Crystal; Case; Functional; Remark; Segregation energy from a substitutional site in bulk Al (negative if bound) [eV]
Ga solute at the Σ5(310)[001] STGB in fcc Al; Al substitutional site, 2.4 Å off the boundary plane, 1 solute/1.01 nm²; r2SCAN; this method missed its lab check; -0.11